crystal	space group	case	theory	largest atomic spin magnetic moment [μ_B]
NiMoO4	Cmcm	(110) surface, 14.1 Å film	optB88-vdW	1.633
PbPoMnO6	P312	-	DFT (PBEsol)	2.530